KAmBr3 (Cmcm)
functional: r2SCAN+rVV10
calculated smallest direct gap: 0.83 eV
calculated band gap with SOC: 0.18 eV

La2Pt5Ga4 (Fmmm)
functional: r2SCAN
small-sphere absorption in water over the 400–700 nm range: 20 μm²/μm³
small-sphere absorption in water over the 700–1350 nm range: 5.8 μm²/μm³

NiRhZnSn (F-43m)
functional: r2SCAN
Re εr at 633 nm wavelength: -1.5
absorptive part ε2 of the complex permittivity for 633 nm light: 11

Y3In4 (Immm)
functional: r2SCAN
number of electrons in occupied 4d states per Y atom: 2.1
band center ε_4d − EF of occupied Y states: -1.69 eV
number of electrons in occupied 5s states per In atom: 1.1
band center ε_5s − EF of occupied In states: -6.12 eV
number of electrons in occupied 5p states per In atom: 2.2
band center ε_5p − EF of occupied In states: -2.60 eV

La2Rh4AsP3 (P-4m2)
functional: r2SCAN
absolute value of the nuclear quadrupole coupling constant of arsenic: 77.4 MHz
highest pure quadrupole resonance frequency of arsenic: 38.7 MHz

La2CoRhGe4 (Amm2)
functional: r2SCAN
mean Bader basin volume V_Bader of La: 21.8 Å³
mean Bader basin volume V_Bader of Co: 14.6 Å³
mean Bader basin volume V_Bader of Rh: 20.0 Å³
mean Bader basin volume V_Bader of Ge: 20.5 Å³

MgRuB2 (Pnma), Ru-99 Mossbauer data
functional: r2SCAN
ruthenium isomer shift referenced to metallic ruthenium: -0.16 mm/s
Ru quadrupole coupling constant: 0.49 mm/s
main component Vzz of the EFG tensor at Ru: 6.34 ×10²¹ V/m²
ruthenium electric field gradient (EFG) asymmetry parameter: 0.18

Chevrel-phase MgMo3Se4 (P-1)
functional: HSE06
calculated band gap Eg: 1.92 eV